{"formula": "monoclinic HfO₂(001) slab confined between the (001) faces of two TaN electrodes", "case": "O atom (bonded to 1 Al at 1.81 Å and 2 Hf at 1.96 to 2.12 Å; bonded to the added Al; 2.0 Å into the monoclinic HfO2(001) from the electrode's outer plane) at Al on Ta's site (0.3 Å outside the electrode's outer plane) in a stack", "xc": "PBEsol ΔSCF on r²SCAN geometries", "remark": "atoms' shifts narrowly missed their lab check; one small model of the interface; the stack has a lower, rebuilt form; includes a wider rearrangement of the stack; the shift's zero is unsure by a few tenths of an eV", "O 1s binding energy shift referenced to the average in defect-free monoclinic HfO₂(001) at 3–5.5 Å from the metal [eV]": 0.37, "initial-state binding-energy shift ΔE_init of O 1s w.r.t. the site average in pristine m-HfO₂(001) at a distance of 3 to 5.5 Å from the metal [eV]": 0.16, "total minus initial-state O 1s binding-energy shift, both referenced to the average 3–5.5 Å from the metal in monoclinic HfO₂(001) without the defect [eV]": 0.21}
{"formula": "the gas-phase ion-pair formation e⁻ + LaCp2H → LaCp2⁺ + H⁻ + e⁻", "xc": "r²SCAN-D4//ωB97X-D3(BJ)", "remark": "not checked against measurements", "reaction threshold energy from thermochemistry at 0 K [eV]": 6.80}
{"formula": "amorphous In-Ga mixed oxide with a molar In-to-Ga ratio of 1:2", "case": "Ga atom (bonded to 4 O; 2.75 Å from the defect) at interstitial H (charge -1; as H on metal; nearest metals Ga at 1.6 Å, In at 2.1 Å, Ga at 2.8 Å, Ga at 2.8 Å and Ga at 2.8 Å)", "xc": "HSE06 on r²SCAN geometries", "remark": "such values missed their lab check; a learned potential made the glass; usually not the lowest form at this charge", "⁷¹Ga quadrupole coupling constant (C_Q) [MHz]": 26.5}
{"formula": "O_i near the SiO₂/Si₀.₇₅Ge₀.₂₅(001) interface, Si₀.₇₅Ge₀.₂₅ strained to Si", "case": "1.8 Å into the Si0.75Ge0.25 from interface 1, bonded to 2 Si at charge 0, bonded to 2 Si at charge -2, Fermi level at the VBM of Si0.75Ge0.25, against O2 molecules", "xc": "r2SCAN", "remark": "one site in one model; its depth differs with its charge; not checked against measurements", "defect formation energy in charge state -2 [eV]": 0.22}
{"formula": "α-Ga₂O₃ (R-3c) doped with Sb on 6.25% of the Ga sites (2.6×10²¹ cm⁻³)", "case": "periodic charge-neutral doping, pristine r2SCAN lattice constants, SOC not included", "xc": "TASK on r²SCAN geometries", "remark": "not checked against measurements", "calculated center of gravity of the in-gap impurity band relative to the valence-band maximum [eV]": 2.95, "calculated E_bottom(in-gap impurity band) − E_V [eV]": 2.61, "calculated upper limit of the impurity-induced band of gap states above the valence band maximum (VBM) [eV]": 3.01, "in-gap impurity band filling [%]": 100, "projection of the in-gap impurity band onto the Sb atom [%]": 35, "weight of the in-gap impurity band on the neighbors of Sb [%]": 54}
{"formula": "β-Si₃N₄(101̄0) terminated with 4.5 NH₂/nm² and 4.5 NH/nm²", "case": "etch step (*N)2SiF2 + HF(g) + NH3(g) → (*N)SiF3 + *NH + NH3(g) (HF breaking the Si-N back bond, with NH3 as the proton's relay; once the site has reacted with 1 HF), cell area 1.32 nm²", "xc": "RPBE//r²SCAN+rVV10", "remark": "not checked against measurements; a proton is already shared or passed in the adsorbed state", "pre-reaction coadsorption energy of both molecules, negative when bound [eV]": -0.68}
{"formula": "clean (010) surface of β-Ga₂O₃", "case": "C atom (in C4H12NSi; bonded to 3 H and Si; one of 2 alike) of reacted SiMe2(NMe2)2 (split into C4H12NSi (on Ga and O) and C2H6N (on Ga)), surface coverage 0.73 nm⁻²", "xc": "HSE06 ΔSCF on r²SCAN+rVV10 geometries", "remark": "not checked against measurements; the surface is metastable, as it has a lower form; other products may be lower", "C 1s XPS chemical shift vs. C bonded to 3 H and one Si in gas-phase BDMADMS [eV]": 0.90}
{"formula": "C-site O near the boundary between SiO₂ and polar-face 4H-SiC", "case": "interface 1 (SiO₂ on the silicon face, (0001), of 4H-SiC), 4.2 Å into the 4H-SiC", "xc": "HSE06", "remark": "one site in one model; shallow levels aren't counted", "trap charge state in equilibrium with E_F at E_v of 4H-SiC [e]": 2, "most stable charge state when E_F lies at the CBM of 4H-SiC [e]": 0.00}
{"formula": "α-Al₂O₃", "case": "pair made of carbon substituting for aluminum and an aluminum monovacancy (C_Al–V_Al), charge +1, spin 3/2, about C1 symmetry, nucleus: O with 4 Al at 1.86 to 2.04 Å, 9.98 Å from the atom with the most spin", "xc": "r²SCAN on HSE06 geometries", "remark": "a state with opposed spins is lower; the ground state is unsure", "¹⁷O quadrupolar coupling constant C_Q [MHz]": 3.12, "atomic spin population (Voronoi partitioning) [electrons]": 0.140}
{"formula": "H:Si(100)-2×1 with both atoms of every dimer singly terminated", "case": "reaction Si-H* + Zr(NEtMe)4 → Si-NEtMe* + ZrH(NEtMe)3 (ligand's swap with surface hydrogen), simulation cell of area 1.18 nm²", "xc": "RPBE//r²SCAN+rVV10", "remark": "not checked against measurements; the saddle covers only part of the step", "overall energy barrier including desorption (largest rise from any state to a subsequent one) [eV]": 2.07}
{"formula": "α-quartz SiO2(0001) with 9.7 geminal silanols per nm²", "case": "recoil ejection of Si(OH)2 from the surface, kick along the outward normal to the group Si(OH)2 as a whole, which has 2 Si-O bonds to the surface and whose Si lies 1.00 Å below the highest atom, 1.44 nm² cell at 0 K, one trajectory after a recoil of 17.04 eV, the departing fragment being the kicked atoms with any ligands that hung on them, less any that have broken away", "xc": "r²SCAN molecular dynamics", "remark": "may be off, as the trajectory didn't conserve energy well", "surface-ward force on the departing fragment at 183.05 fs [eV/Å]": 0.90, "surface-ward force on the departing fragment at 254.7 fs [eV/Å]": -2.05, "surface-ward force on the departing fragment at 310.47 fs [eV/Å]": -1.96}
{"formula": "Mo", "sg": "#229", "case": "ordered alloy formed by replacing 1 out of every 16 Mo atoms with Ti, Mo₁₅Ti (Pm-3m), neutral cell, [100] uniaxial tension with lateral and shear stresses relaxed", "xc": "r2SCAN", "E_strain at tensile strain ε = 1% [meV per atom]": 1.8, "E_strain at tensile strain ε = 2.5% [meV per atom]": 11.2, "E_strain at tensile strain ε = 5% [meV per atom]": 42.7, "E_strain at tensile strain ε = 7.5% [meV per atom]": 91.0, "E_strain at tensile strain ε = 10% [meV per atom]": 152.0, "E_strain at tensile strain ε = 12.5% [meV per atom]": 220.8}
{"formula": "cubic Ni", "sg": "#225", "case": "open step edge parallel to [112̄] between (111) terraces, obtained from the unreconstructed stepped (132) surface with single-layer steps and 4.9 Å terraces", "xc": "RPBE on rescaled PBEsol geometries", "remark": "such dipoles came out smaller than the few measured ones", "step dipole moment per repeat unit (positive when it reduces the work function) [D]": 0.273}
{"formula": "the reaction cyclo[C(CH3)CH(O)CHCCH]* → cyclo[C(CH3)CCCHCH(O)]* + H* on Ir(100)", "xc": "harmonic transition-state theory on optB88-vdW//rev-vdW-DF2", "remark": "the same calculation in rev-vdW-DF2 missed its lab check on barriers", "log10 k_fwd (s⁻¹) at 200 °C": 8.7, "log10 k_fwd (s⁻¹) at 300 °C": 9.5, "log10 k_fwd (s⁻¹) at 400 °C": 10.1, "log10 of the reverse rate constant in s⁻¹ at 300 °C, per site at unit coverages": 8.0}
{"formula": "reaction Ru(C6H6)(chd)* → Ru(cyclo[CCHCHCHCHCH])(chd)* + H* on Al/Ru-terminated RuAl(110)", "case": "chd: 1,3-cyclohexadiene", "xc": "RPBE//rev-vdW-DF2", "remark": "the reactant is unbound in this method, so this means little", "activation energy from the adsorbed reactant [eV]": 0.43}
{"formula": "one Pt adatom on strained Ag(111) (ε_xx = ε_yy = +1.5%)", "xc": "transition-state theory on PBEsol with r²SCAN+rVV10's prefactor", "remark": "not checked against measurements; only a scale, as the barrier is under 3 kT", "surface-diffusion hop rate per path, lowest-barrier direction, 25 °C [s⁻¹]": 1.4e+11, "surface-diffusion hop rate per path, lowest-barrier direction, 100 °C [s⁻¹]": 2.3e+11, "surface-diffusion hop rate per path, lowest-barrier direction, 250 °C [s⁻¹]": 4.3e+11, "surface-diffusion hop rate per path, lowest-barrier direction, 400 °C [s⁻¹]": 6e+11}